DFT results

polar-face SiO$_2$/4H-SiC structure with one Si atom near the interface replaced by C, 0.8 Å into the 4H-SiC from interface 1, the Si face, (0001), of 4H-SiC against SiO2
functional: HSE
remark: one site in one model; includes a wider rearrangement of the stack; this method missed its lab check
(+2/0) charge transition level above the VBM of 4H-SiC: 0.50 eV